Calculated properties

[ωB97X-D3(BJ)] TS of the gas-phase ligand exchange Ti(CH3)Cl3 + SiH3N(CH3)2 → Ti(N(CH3)2)(CH3)Cl2 + SiH3Cl, singlet-state reaction: Si-Cl distance (forming bond) = 2.15 angstrom, BO_Mayer(Si–Cl) of the forming bond = 0.85
[B3LYP-D4/C-PCM with no outer waters] aqueous [Ru(NH3)6(H2O)]⁴⁺, capped trigonal prismatic, singlet: minimum Ru–N_ammine distance = 2.108 angstrom, longest ruthenium–ammine bond distance = 2.136 angstrom, ruthenium–water bond length = 2.085 angstrom
[rev-vdW-DF2] conversion of adsorbed CHCHCHCHCCH2C and adsorbed oxygen into adsorbed CHCCHCHCCH2C and adsorbed OH on Ir(100): length of the breaking C-H bond in the transition state = 1.37 angstrom, TS H···O distance (bond formation) = 1.22 angstrom, imaginary frequency of the transition state (magnitude, rigid slab) = 1217 cm⁻¹, net Bader charge on the adsorbate in the activated complex = -1.10 e, ZPE correction to the forward barrier = -0.06 eV
[r²SCAN] V_O+H near the SiO2/Si0.75Ge0.25(001) interface, with the Si0.75Ge0.25 strained to Si, Si0.75Ge0.25 side of interface 1, d = 0.3 Å (remark: one site in one model; not checked against measurements): hydrogen binding energy (positive when bound, relative to the free atom) for a charge-conserving reaction at q = 0 = 1.80 eV, binding energy of H in the p-type limit (EF at the Si0.75Ge0.25 VBM, free-atom reference, positive if bound) = 2.14 eV, H binding energy Eb (free-atom reference, positive if bound, EF at Si0.75Ge0.25 midgap) = 1.85 eV, energy released on binding a free H atom with the Fermi level at the bottom of the Si0.75Ge0.25 conduction band = 1.95 eV
[r2SCAN ΔSCF on r2SCAN+rVV10 geometries] amorphous HfO2 with 6.7 F atoms/nm², surface Hf atom (bonded to 4 O and 2 F, and to N of the adsorbate; 3.3 Å below the adsorbate-free surface's top heavy atom) beside intact adsorbed N2H4, coverage 0.84 × 10¹⁴ cm⁻² (remark: its lab check passed, but had no case like this; one small patch, and a learned potential made the glass; the surface is metastable, as it has a lower form; a bond of the surface opens; less sure for a transition metal in a compound): Hf 4f7/2 core-level shift with respect to the substrate line = 0.74 eV, Hf 4f7/2 BE shift from the substrate line (initial-state part only) = 0.58 eV, final-state relaxation term in BE(Hf 4f7/2) − BE(substrate Hf 4f7/2) = 0.16 eV
[PBEsol + Boltzmann transport] MoPt2-type Pt2W (remark: the same calculation in r2SCAN missed its lab check): phonon-limited electrical resistivity along a at 673 K = 17.7 μΩ·cm, ρph along the b axis at 673 K = 39.5 μΩ·cm, electrical resistivity due to phonon scattering at 673 K, current along c = 70.8 μΩ·cm, directionally averaged electron-phonon resistivity at 673 K = 31.3 μΩ·cm
[r²SCAN] tetragonal P42/nmc ZrO2 co-doped with V on 12.5% of cation sites and N on 6.25% of anion sites, stress-free, Zr28V4O60N4 SQS supercell, one configuration (remark: the same calculation in r2SCAN+rVV10 missed its lab check; the polar phase is strongly distorted; a more distorted form of the stress-free polar phase is lower; the tetragonal cell is distorted, and is tetragonal only on average): relative energy with respect to the ferroelectric Pca2_1 phase = -12.9 meV per formula unit
[r²SCAN] Be-doped wurtzite ZnO with Be on 25% of cation sites, ε = +1% (biaxial), (0001) film, Zn36Be12O48 SQS supercell, collective wurtzite-to-wurtzite inversion via the layered-hexagonal geometry (remark: the same calculation in r2SCAN+rVV10 missed its lab check; real films switch at far lower fields): forward-switching intrinsic Ec, from the steepest gradient of the energy–polarization path = 26.6 MV/cm, homogeneous-switching coercive field from the path's steepest slope, backward = 28.0 MV/cm
[r²SCAN] molybdenum in Im-3m, periodically ordered alloy containing 1 Ta_Mo per 16 Mo lattice sites, charge-neutral Mo15Ta cell with Pm-3m symmetry, uniaxial tensile loading along [100], all other stress components relaxed to zero (remark: not checked against measurements; earlier instabilities weren't tested): ideal tensile strength σ_ideal at the first Cauchy stress maximum = 31.2 GPa, critical engineering strain εc at peak tensile stress = 13.4 %
[r2SCAN with HSE06 band edges + a hydrogenic model with r2SCAN's band mass] indium(III) nitride, substitutional Rh impurity at the In site (Rh_In), μ_Rh = -1.58 eV and μ_In = 0 eV, referenced to the elements (remark: an unsure finite-size correction; not checked against measurements): E_f(q = +1, EF = E_VBM) = 3.21 eV, E_f(q = 0, EF = E_VBM) = 3.88 eV
[r2SCAN+rVV10 on rescaled r2SCAN geometries] N5Ta4 in I4/m, V_N–F complex, minimum-energy site among the crystallographically distinct N positions (remark: not checked against measurements; includes the vacancy's move to another kind of site): log₁₀(N_vac/N_host) for a trapped F fraction of 0.5 at T = 100 °C = -40.5, log₁₀(N_vac/N_host) for a trapped F fraction of 0.5 at T = 400 °C = -22.3, log₁₀(N_vac/N_host) for a trapped F fraction of 0.5 at T = 800 °C = -14.0
[DD-PBE0 on HSE06 geometries] gallium(III) nitride, Sc–N defect pair (Sc_Ga–N_i), charge +1, spin 1, about Cs symmetry, nucleus: N with 1 N at 1.26 Å, 1 Ga at 1.93 Å and 1 Sc at 2.12 Å, part of the defect and with the most spin: isotropic ¹⁴N hfcc = 9.88 MHz, ¹⁴N anisotropic hyperfine constant b (A∥ = a + 2b) = -11.7 MHz, CQ(¹⁴N) = -0.77 MHz, atomic spin population (Voronoi partitioning) = 0.844 electrons
[rev-vdW-DF2 on r2SCAN+rVV10 geometries] glassy GeS2, reaction S-S + H2O → S-OH + H-S of one molecule with one S-S bond, mean of representative bonds, n = 3 (remark: barely checked against measurements; a learned potential made the glass; probably about 0.2 eV too low, to judge by coupled cluster on molecules; many such bonds gave no path): TS energy (relative to the isolated molecule and bare glass) = 2.23 eV, activation energy relative to the molecule's lowest-energy state next to the bond = 2.54 eV
[r²SCAN] In-Ga-O in the amorphous phase (In:Ga at. ratio 1:5), In atom (neighbours O at 2.05, 2.09, 2.13, 2.18, 2.30 and 2.36 Å; nearest metal Ga at 2.99 Å; 2.71 Å from the defect) at an O vacancy with one H 3.1 Å away (charge 0; as a hydroxyl; the missing O was bonded to 1 In and 2 Ga; the metals nearest to the vacant site are Ga at 1.5 Å, Ga at 1.5 Å, Ga at 3.0 Å, In at 3.0 Å and In at 3.4 Å) (remark: not checked against measurements; a learned potential made the glass; this method's Ga and In couplings were 30 to 70% too small in two measured radicals; the isotropic part lacks core polarization; this form is never the stable one in HSE06): ¹¹⁵In Fermi contact hyperfine coupling = 50.2 MHz, ¹¹⁵In A-tensor principal value (smallest by absolute value) = 48.7 MHz, ¹¹⁵In hyperfine interaction along the principal axis of second-strongest coupling = 49.3 MHz, ¹¹⁵In hyperfine coupling tensor principal component (largest in magnitude) = 52.6 MHz
[HSE06] rutile germanium oxide, substitutional Au impurity at the Ge site (Au_Ge), charge 0, spin 1/2, about C2h symmetry, nucleus: Au with 6 O at 1.96 to 2.10 Å, part of the defect and with the most spin (remark: transition-metal guests' couplings missed their lab check; the orbital term is left out, and may be large): ¹⁹⁷Au Fermi contact term a_iso = -120 MHz, b(¹⁹⁷Au) (A∥ = A_iso + 2b) = 19.9 MHz
[r²SCAN] In-Zn-O in the amorphous phase (In:Zn at. ratio 1:1), In atom (bonded to 5 O; 2.88 Å from the defect) at an O vacancy holding one H (charge +1; as H on metal; the missing O was bonded to 3 In and 1 Zn; nearest metals Zn at 1.8 Å, In at 2.2 Å, In at 2.3 Å, In at 2.8 Å and In at 2.9 Å) (remark: such values missed their lab check, which had only other elements; a learned potential made the glass): ¹¹⁵In NMR quadrupolar coupling parameter C_Q = 78 MHz, quadrupolar asymmetry parameter ηQ = 0.51
[HSE06 on r2SCAN geometries] Ga-Zn-O in the amorphous phase (Ga:Zn at. ratio 1:5), Zn atom (bonded to 4 O; 3.79 Å from the defect) at interstitial H (charge -1; as H on metal; nearest metals Zn at 1.6 Å, Zn at 1.8 Å, Zn at 3.0 Å, Zn at 3.0 Å and Zn at 3.2 Å) (remark: such values missed their lab check; a learned potential made the glass; usually not the lowest form at this charge): C_Q (e²qQ/h) of ⁶⁷Zn = 10.8 MHz
[HSE06 on r2SCAN geometries] a-In–Ga–Zn–O with cation ratio In:Ga:Zn = 1:4:1, Ga atom (bonded to 4 O; 3.30 Å from the defect) at interstitial H (charge -1; as H on metal; nearest metals Ga at 1.7 Å, Ga at 1.8 Å, Ga at 2.6 Å, Zn at 2.7 Å and In at 3.1 Å) (remark: such values missed their lab check; a learned potential made the glass; usually not the lowest form at this charge): C_Q(⁷¹Ga) = -25.2 MHz
[harmonic transition-state theory on optB88-vdW//rev-vdW-DF2] surface reaction AlH(CH3)2(a) → AlH(CH3)(a) + CH3(a) on Al-terminated Al3Ti(110) with I preadsorbed at 6.4 atoms nm⁻², slab cell with a surface area of 1.4 nm² (remark: the same calculation in rev-vdW-DF2 missed its lab check on clean surfaces' barriers; the layer has a lower arrangement that the search missed; the surface itself rearranges; counts from the reactant's rearranged layer; any barrier to entering the layer is left out): log10 of the probability of reaction per impinging gas molecule at 300 °C, provided the layer does not block it = -2.4
[r2SCAN+rVV10 with HSE06 band edges] α-MoO3 in Pnma, interstitial Ar, with the pure elements as reservoirs (remark: a lower state may be missing; not converged with the cell's size; not checked against measurements): formation energy for EF in the middle of the band gap = 3.45 eV, stable charge state q at midgap EF = 0.00 e
[HSE06-D3(BJ)//r2SCAN+rVV10] amorphous Si3N4 with 4.3 NH2 and 4.3 NH per nm², reaction N-H* + SiH3(NiPr2) → N-SiH3* + HNiPr2 (first ligand exchange), A_cell = 1.16 nm² (remark: r2SCAN+rVV10 missed its lab check on barriers; its edge-sharing tetrahedra may be unusually reactive; one patch of a glass that a learned potential made): E(TS) − E(adsorbed reactants) = 1.18 eV, transition state energy ETS referenced to the non-interacting reactants = 0.35 eV, activation barrier for the reverse reaction, starting from the adsorbed products = 1.44 eV, overall Ea (max. rise from any state to a later state, incl. desorption) = 1.18 eV
[HSE06 on r2SCAN geometries] Ga-Zn-O in the amorphous phase (Ga:Zn at. ratio 2:1), Zn atom (bonded to 4 O at 1.87 to 1.99 Å), pristine, quenched model 8 (remark: such values missed their lab check; a learned potential made the glass; the sign means little, as η is near 1): C_Q (e²qQ/h) of ⁶⁷Zn = -20.6 MHz
[r2SCAN+rVV10] rearranged form of bare C54-TiSi2(001), after adsorbing 15.3 F per nm², removal of one surface atom as SiF4(g), 1.57 nm² cell (remark: not checked against measurements; a rebuilt layer, which a real surface needn't reach; an upper bound): E_removal (easiest site found, any ligands from the surface) = 0.66 eV
[rev-vdW-DF2//r2SCAN+rVV10] ClF3 adsorbed on a free monolayer of WS2, coverage 0.72 per nm², intact (remark: not checked against measurements): adsorbate binding energy Eb (more negative = stronger binding) = -0.39 eV
[PBEsol ΔSCF on r2SCAN+rVV10 geometries] bare, unpassivated (110) GaAs, surface Ga atom (bonded to 3 As, and to N of the adsorbate; 0.2 Å below the adsorbate-free surface's top heavy atom) beside intact adsorbed Ta(NMe2)5, coverage 0.74 × 10¹⁴ cm⁻² (remark: its lab check passed, but had no case like this; its calibration, in a metal, may not carry over): BE(Ga 2p3/2) relative to E_vac of the surface prior to adsorption (single-line experimental calibration) = 1121.47 eV
[HSE06] 4H-silicon carbide in P6_3mc, Mg–Sc defect pair (Mg_Si–Sc_Si), 4H polytype, charge +1, spin 2, on the hexagonal site of Si and the quasi-cubic site of Si, about Cs symmetry, nucleus: C with 3 Si at 1.85 to 1.86 Å and 1 Mg at 2.15 Å, 6.63 Å from the atom with the most spin (remark: the ground state is unsure): principal ¹³C hyperfine coupling constant of smallest magnitude = 0.96 MHz, A(¹³C) principal value (second largest in magnitude) = 1.37 MHz, ¹³C hyperfine tensor eigenvalue with the largest absolute value = 30.4 MHz, part of the ¹³C hyperfine constant a_iso due to core-electron spin polarization = -11.9 MHz
[optB88-vdW on rev-vdW-DF2 geometries] adsorbate-free Rh(111) surface, ordered monolayer of the alkyne C20H38 (R-C≡CH → RCC* + ½ H2, R = octadecyl) (remark: not checked against measurements; a small difference, which magnifies errors): ΔE_rxn per additional molecule for a coverage change from 4.02 to 4.60 nm⁻² (exothermic if negative) = -3.8 eV, ΔE_rxn per additional molecule for a coverage change from 4.60 to 5.36 nm⁻² (exothermic if negative) = -3.0 eV
[PBE0-D3(BJ) on r2SCAN+rVV10 geometries] glassy Hf2Si2O5N2, reaction Si-O + HCl → Si-Cl + H-O of one molecule with one Si-O bond, scissile bond of 1.61 Å chosen to give a low-energy transition structure, attacked Si center bearing 3 O and 1 N, departing O 2-fold coordinated by Si with a bond angle of 176° (remark: a learned potential made the glass; the attacked bond doesn't fully break; a higher saddle may lie on the way): calculated transition-state band gap at Γ = 4.98 eV
[r2SCAN+rVV10] shorted capacitor of polar (Pca21) Hf0.5Zr0.5O2 (001) on Ti-ended TiN(111) and under Ta(110), 8 cation planes thick, ordered alloy, rock-salt TiN and bcc Ta strained to fit the film, abrupt single-domain model, polarization counted from cubic fluorite, polarized toward the top interface, at the interface that the polarization points away from (remark: not checked against measurements): areal number density of film O to electrode Ti contacts = 22.7 per nm², shortest distance from a film oxygen atom to an electrode titanium atom = 2.08 angstrom, average O(film)–Ti(electrode) bond length = 2.15 angstrom, areal number density of film Zr to electrode Ti contacts = 12.6 per nm², shortest distance from a film zirconium atom to an electrode titanium atom = 2.93 angstrom, average Zr(film)–Ti(electrode) bond length = 3.43 angstrom
[PBEsol ΔSCF on r2SCAN+rVV10 geometries] bare Ta(110) slab, N atom (in C6H18N3Si; bonded to 2 C and Si) of reacted SiH(NMe2)3 (split into C6H18N3Si (on Ta) and H (on Ta)), coverage 0.81 × 10¹⁴ cm⁻² (remark: its lab check passed, but had no case like this; other products may be lower): EB(N 1s) (EF = 0, calibrated to one experimental line) = 398.64 eV
[one-shot HSE06 on r2SCAN+rVV10 orbitals and geometries] a free-standing (100) film of 6 cation layers cut from polar orthorhombic (Pca21) Hf0.5Zr0.5O2, polar axis c, Hf and Zr in alternate planes, at +3% biaxial strain, bare (remark: this method missed its lab check; it may have no barrier to the lower form; only metastable; the k-mesh can miss a band edge): ionisation energy from the bulk band edge (polarisation's positive face) = 8.01 eV
[r2SCAN + defect scattering theory] Al2Ti in Cmmm, Cl at a vacancy of Ti near Ti on Al's site, replacing one 4j Al atom, with the a axis shorter than b (remark: not checked against measurements): isotropic average of the dilute-limit defect resistivity per at.% = 90.0 μΩ cm per at.%, dilute-limit defect resistivity per at.% for current along a = 59.0 μΩ cm per at.%, dilute-limit defect resistivity per at.% for current along b = 85.2 μΩ cm per at.%, c-axis residual resistivity per atomic percent in the dilute limit = 126 μΩ cm per at.%